Computed values

[r2SCAN] beta-Li2SO4 (P21/c), (001) surface, 7.9 Å film: mean distance to the nearest neighbour = 1.595 Å, distance between the film's outermost nuclei = 7.170 Å, shortest distance between two atoms = 1.460 Å
[PBEsol] VTaC2 (P4/mmm), (110) surface, 4.4 Å film: density of states within about 0.2 eV of the Fermi level = 0.496 states/eV per atom